gas-phase dissociative electron attachment e⁻ + 4-FC6H4NH2 → C6H5FN⁻ (SMILES [NH]c1ccc(F)cc1) + H, parent molecule: 4-fluoroaniline | B2GP-PLYP-D3(BJ)//ωB97X-D3(BJ) (remark: not checked against measurements) | minimum energy thermochemically required for the reaction at 0 K: 2.18 eV